HSE06 predicts that luberoite (Pt5Se4) (r2SCAN-optimized geometry with lattice parameters b < a < c) has a ratio λ/⟨σ⟩ of mean free path to direction-averaged conductivity (constant λ) of 24.5 ×10⁻¹⁶ Ω m².

ωB97M-V/C-PCM//B3LYP-D4 predicts that the aqueous oxidation of the Ge-H bond of GeH3-H by HO2⁻ (3 further explicit waters, etchant at 1 mol/L, one-step oxidation) (remark: this method missed its lab check; probably too high, as this functional overestimates saddles with a long O-O bond) has a Gibbs energy of the transition state relative to the separated reactants (Ge-O forms, H-O forms, Ge-H breaks, O-O breaks and H transfer, 25 °C) of 146.9 kJ/mol.

rev-vdW-DF2 predicts that Rh(211) with adsorbed BHOC(CH3)(CHC(CH3)(O)) (remark: a bond is so stretched that an adsorbate may be little more than its pieces; some starts fell apart, so it may be short-lived) has a nearest surface Rh distance from adsorbate B of 2.07 Å, a nearest surface Rh distance from adsorbate H of 1.83 Å, a nearest surface Rh distance from adsorbate C of 2.14 Å, a nearest surface Rh distance from adsorbate O of 2.00 Å, a d(B–O) in the adsorbate of 1.39 Å and a longest O-C bond length in the adsorbate of 1.48 Å.

RPBE//r²SCAN+rVV10 predicts that the reaction Mg* + 2 F* + 2 PMe3(g) → Mg vacancy + MgF2(PMe3)2(g) at a top Mg atom (originally bonded to 5 F) on MgF2(110) (1.58 nm² surface cell) (remark: not checked against measurements) has an energy change of the overall reaction per etched atom of 3.03 eV.

r²SCAN predicts that the jump of one solute Al atom into a neighboring Ru vacancy in Ru [#194] (jump distance 2.7 Å, fractional displacement (1, 1, 0)) (remark: not checked against measurements) has an energy barrier Eb of 0.84 eV.

ωB97M-V//ωB97X-D3(BJ) predicts that the gas-phase dissociation Nb(NtBu)Cl3⁻ → Nb(NtBu)Cl2⁻ + Cl (remark: not checked against measurements; a ground state's spin is unsure) has a dissociation energy at 0 K of 4.60 eV.

r²SCAN+rVV10 gives an isolated slab with 5 metal-atom layers built from bulk P42/nmc HfO2 in the (101) orientation (hkl in the 3.6 × 3.6 × 5.2 Å cell setting, 1 NH3/45 Å² adsorbed on each face) (remark: not checked against measurements; it may have no barrier to the lower form; only metastable) a ⟨M–NH3⟩ bond length for surface NH3 on 1 metal center of 2.30 Å, an average q_Bader of surface NH3 bound to 1 cation of 0.08 e, an average metal–oxygen bond distance for surface O bonded to 2 cations of 2.05 Å, an average Bader charge of surface O_2c of -1.31 e, an average metal–oxygen bond distance for surface O bonded to 3 cations of 2.14 Å and an average Bader charge of surface O_3c of -1.34 e.

B2GP-PLYP-D3(BJ)//ωB97X-D3(BJ) gives the gas-phase dissociative ionization e⁻ + RuCp(SiH3)(CO)2 → RuCp(CO)2 + SiH3⁺ + 2 e⁻ (remark: not checked against measurements) an Eth (thermochemical, 0 K) of 11.36 eV.

r²SCAN on PBEsol geometries gives randomly placed Si atoms on Ta sites in TaN [P-6m2] (2.9 per 100 lattice sites, or 6% of the Ta sites) an approximate relative contribution of tantalum to the PDOS at EF of 85 %, an approximate relative contribution of nitrogen to the PDOS at EF of 13 % and an approximate relative contribution of silicon to the PDOS at EF of 1 %.

r²SCAN+rVV10 gives the reaction Si-CH3 + CH3OH → Si-OCH3 + CH4 of one molecule with one Si-CH3 bond in a-SiCN:H (39 at.% H, Si36N22C28H54) (for one representative 1.87 Å Si–C bond, attacked Si coordinated by 1 N and 3 C, leaving C by 3 H and 1 Si, at 111°, 111° and 112° to the breaking bond) (remark: the glass is a bond-switching model) a ZPVE contribution to the reactant-complex energy (w.r.t. the infinitely separated molecule and glass) of 0.07 eV, a ZPE correction to the barrier measured from the separated reactants (free gas and empty glass) of -0.09 eV and a vibrational zero-point term in the reaction energy (starting from the free molecule and the gas-free glass, ending with the by-product as free gas) of -0.02 eV.

DD-PBE0 on HSE06 geometries predicts that a H–O defect pair (H_i–O_N) in Si2N2O [#36] (charge -1, spin 1/2, about C1 symmetry, nucleus: Si with 1 H at 1.47 Å, 1 O at 1.66 Å, 2 N at 1.80 to 1.81 Å and 1 Si at 2.48 Å, 2.48 Å from the atom with the most spin) (remark: this charge is never the stable one; the isotropic part lacks core polarization) has an isotropic hyperfine interaction with the ²⁹Si nucleus of 6.29 MHz and an anisotropic part b of the silicon-29 hyperfine interaction (where A∥ = a + 2b) of -15.5 MHz.

HSE06-D3(BJ)//r²SCAN+rVV10 predicts that the reaction Al* + 3 F* + NH3(g) → Al vacancy + AlF3(NH3)(g) at a top Al atom (originally bonded to 3 F and 3 O) on F-terminated α-Al2O3(0001) (10.2 F/nm²) (rebuilt surface, 1.37 nm² simulation cell) (remark: not checked against measurements; the starting site has a lower form; the surface has many rebuilt forms, and lower ones may exist) has an energy change of the overall reaction per etched atom of 2.72 eV.